When the AlI<sub>3</sub> adsorbate on the NiAl(110) slab with mixed Al–Ni termination and a pre-existing adlayer of 8.5 CO units per nm² (in-plane cell area 0.94 nm²) is calculated with rev-vdW-DF2, the Al–I bond length in the adsorbate is 2.50 Å.